DFT results

DFT-r2SCAN gives Sr₂Rh₃As₃ [Immm, No. 71] a mass density of 7.33 g/cm3, an energy relative to competing phases of 42 meV per atom, a cohesive energy E_c of 4.45 eV per atom and a DOS at E_F of 0.42 per eV per atom. DFT-r2SCAN gives the (110) surface of Zr2Cu [I4/mmm] a r2SCAN-calculated adsorption energy E_ads for OH of -2.54 eV. DFT-HSE06 predicts that AgCuSnTe3 [Cc] has a theoretical minimum direct band gap of 0.35 eV and a theoretical band-gap energy (incl. SOC) of 0.16 eV. RPA, on RPBE's structures predicts that Pt₅Sn₂ (0 0 1) [P4/mmm, No. 123] (sites: 1) has a H adsorption energy (RPA) of -0.46 eV. DFT-r2SCAN gives Sr₃Y₂Ge₃O₁₂ [Ia-3d, No. 230] a formation enthalpy of -2.90 eV per atom. DFT-r2SCAN gives AuGa2 [Fm-3m] a formation enthalpy of -0.22 eV per atom. DFT-r2SCAN predicts that Ca₅Ta₄O₁₅ [P-3c1, No. 165] has a modulus of elasticity in shear of 85 GPa and an elastic modulus of 215 GPa. DFT-r2SCAN predicts that interstitial Al in Y3Zn7Ga4 [C2/m] (remark: with one Zn atom pushed out of its site) has an insertion voltage for a single Al atom of -0.19 V and a V(host + one Al atom) − V(host) of 27.6 Å³.